Q: What does DFT-r2SCAN give for F8In2Zn3 (R-3m)?
A: The average volume per atom is 18 A^3/atom.

Task: estimate the DFT-r2SCAN result for AuCaSr3 (Cm).
Answer: average volume per atom 43 A^3/atom